Simulation summary

| compound | case | functional | remark | result |
|---|---|---|---|---|
| PtTe2/ML phosphorene | - | r²SCAN+rVV10 with HSE06 band edges | this method failed a lab check: a barrier's change between two contacts, against spectra | electron barrier 0.533 eV; hole barrier 0.985 eV |
| CdSnP2 (110) on an InGaP2 (100) [zincblende (110)] substrate | - | r²SCAN+rVV10 with dielectric-dependent hybrid r²SCAN band edges | not checked against measurements | valence offset (film less substrate) 0.05 eV; conduction offset (film less substrate) -0.56 eV |
| monolayer WS2 on Mo(100) | - | r²SCAN+rVV10 with HSE06 band edges | this method failed a lab check: a barrier's change between two contacts, against spectra | electron barrier 0.70 eV; hole barrier 1.366 eV |
| K2S (110)/Ca2Al2O5 (010) junction | - | r²SCAN+rVV10 | - | work of separation 1.17 J/m²; shortest distance across 2.38 Å; interface dipole -1.79 eV |
| Y in place of Ti at the interface of TiSi(001) on Si(111) | 1.95×10¹⁴ per cm² | r²SCAN | the contact is strongly strained; an idealized interface; this method failed its lab check | energy relative to the main interface site (as an interstitial, in the interior of Si) 4.40 eV; energy relative to the main interface site (in place of Ti, in the first atomic layer of TiSi) 0.00 eV; energy relative to the main interface site (in place of Ti, in the second atomic layer of TiSi) 0.31 eV; energy relative to the main interface site (in place of Ti, in the third atomic layer of TiSi) 0.84 eV; energy relative to the main interface site (in place of Ti, in the interior of TiSi) 0.72 eV |
| BL FeBr3 | - | r²SCAN+rVV10 | - | work of separation 0.202 J/m²; shear stiffness 10.0 GPa/nm; gap between the layers' outermost nuclei 3.236 Å |
| a-ZrO2 covered by Al3Ni | - | r²SCAN | a learned potential made the glass | work function of the parted electrode 4.130 eV; unrelaxed work of separation 1.828 J/m² |
| Y on top of 6H-SiC (0001) | - | r²SCAN with HSE06 band edges | this method failed its lab check | electron barrier 1.05 eV; hole barrier 1.86 eV |
| Ni5Ga3 on top of c-BN (110) | - | r²SCAN | - | interface energy 3.61 J/m² |
| Li2O (111) with a Cu (111) overlayer | - | r²SCAN+rVV10 | this method failed a lab check: a work of adhesion's change between two substrates | work of separation 0.62 J/m²; work of adhesion (at most twice the metal's surface energy) 0.62 J/m²; contact angle 132 degrees |
| interface of InP with InAs1−xPx (x = 0.6875), (001) orientation, at the in-plane lattice constant of InAs0.6875P0.3125 | - | HSE06+SOC | - | electron barrier from the first layer into the second -0.147 eV; hole barrier from the first layer into the second -0.092 eV; computed first layer's gap 1.127 eV; computed second layer's gap 0.888 eV |
| Ir2Si (010)/rhombohedral Al2O3 (11-23) interface | - | r²SCAN+rVV10 with HSE06 band edges | this method failed a lab check: a barrier's change between two metals on one substrate | electron barrier 4.29 eV; hole barrier 3.90 eV |
| substitutional Te on the Si site at the C49-TiSi2(010)/Si(001) interface | 1.69 x 10^14 cm^-2 | HSE | the contact is strongly strained; a lone dopant may differ; an idealized interface; the same calculation in r2SCAN failed its lab check | segregation energy (from the interior of Si) -2.67 eV |
| interface of AlxGa1−xN (x = 0.5) with AlxGa1−xN (x = 0.6875), (0001) orientation, at the in-plane lattice constant of AlN | - | HSE06+SOC | - | electron barrier from the first layer into the second 0.282 eV; computed first layer's gap 4.367 eV; computed second layer's gap 4.797 eV |
| germanium replacing silicon at the interface of TiC(111) with 4H-SiC(000-1) | 3.05 x 10^14 cm^-2 | HSE | an idealized interface; the same calculation in r2SCAN failed its lab check on Si and Ge | segregation energy (from the interior of 4H-SiC) 0.03 eV; shift of the electron barrier (doped less clean) -0.02 eV |
| Se in place of Si at the interface of Er3Si5(0001) on Si(111) | 1.3×10¹⁴ per cm² | HSE | this method puts another site lower; a lone dopant may differ; an idealized interface; the same calculation in r2SCAN failed its lab check | electron barrier 0.16 eV; hole barrier 0.99 eV |
| a-Al2O3 covered by crystalline PtTa, with 2 interfacial O atoms per nm² | - | r²SCAN | a learned potential made the glass | work function of the parted electrode 4.848 eV; unrelaxed work of separation 3.021 J/m² |
| Ti5Se4 (100)/MgTa2O6 (101) interface | - | r²SCAN+rVV10 with HSE06 band edges | this method failed a lab check: a barrier's change between two metals on one substrate | electron barrier 0.44 eV; hole barrier 4.00 eV |
| La2Ni3 on top of GaN (0001) | - | r²SCAN with HSE06 band edges | this method failed its lab check | electron barrier 0.59 eV; hole barrier 2.56 eV |
| Dy2O3 (110) on a RbHoO2 (10-14) substrate | - | r²SCAN+rVV10 with HSE06 band edges | 4f levels left out | valence offset (film less substrate) -0.19 eV; conduction offset (film less substrate) 0.24 eV |
| TiO2 (100) [P4_2/mnm] on an AlSb (110) substrate | - | r²SCAN+rVV10 with HSE06 band edges | - | valence offset (film less substrate) -3.01 eV; conduction offset (film less substrate) -1.19 eV |
| δ-NbN (100)/NaF (100) junction | - | r²SCAN+rVV10 | - | shortest distance across 2.31 Å; interface dipole 2.60 eV |
| Ca-terminated CaTiO3 (010) with an Au (111) overlayer | - | r²SCAN+rVV10 | - | spacing 2.57 Å |
| RbF (100) on a MgH2 (100) substrate | - | r²SCAN+rVV10 with HSE06 band edges | - | valence offset (film less substrate) -3.12 eV; conduction offset (film less substrate) -0.26 eV |
| BaNb7O9 (001)/hexagonal C (0001) junction | - | r²SCAN+rVV10 | - | work of separation 0.73 J/m²; shortest distance across 3.18 Å; contact potential -3.12 eV |
| TiS2 (0001)/Na2Te (111) junction | - | r²SCAN+rVV10 | - | work of separation 0.39 J/m²; shortest distance across 2.75 Å; interface dipole 1.78 eV |
| Fm-3m BaF2(111) on Fm-3m Ni(111) | - | r²SCAN+rVV10 | this method missed its lab check | static permittivity of the film's bulk crystal along the normal 7.33; electronic permittivity of the film's bulk crystal along the normal 2.30 |
| AlN (11−20) with a Sr (111) overlayer | - | r²SCAN+rVV10 | this method failed its lab check | work of separation 1.47 J/m²; work of adhesion (at most twice the metal's surface energy) 0.86 J/m²; contact angle 0 degrees |
| Pt2Sn3 on Ge(111) | - | r²SCAN with HSE06 band edges | this method failed its lab check | electron barrier 0.68 eV; hole barrier -0.03 eV |
| SrNiF6 (11-20) on a Ba3In2O6 (001) substrate | - | r²SCAN+rVV10 with HSE06 band edges | - | valence offset (film less substrate) -2.87 eV; conduction offset (film less substrate) -1.15 eV |
| Be (0001)/Te (10-10) junction | - | r²SCAN+rVV10 | this method failed a lab check: work of separation | work of separation 0.66 J/m² |
| R-3m Ba3As2O8(0001) on Pm-3m SrZrO3(100) | - | r²SCAN+rVV10 with HSE06 band edges | - | valence offset (film less substrate) -1.51 eV; conduction offset (film less substrate) -0.09 eV |